First-principles data

formula  space group  functional  result
tetragonal K₃Co₄F₁₃  I4/mmm  r²SCAN  average volume per atom 12.7 Å³ per atom
tetragonal MnRu₂O₆  P4₂/mnm  r²SCAN+U  theoretical electronic band gap 0.00 eV
tetragonal Sr₂IBrF₂  P4mm  HSE  theoretical minimum direct band gap 5.74 eV
monoclinic Bi₄O₅Se  P2/c  r²SCAN+D4  average volume per atom 17.7 Å³ per atom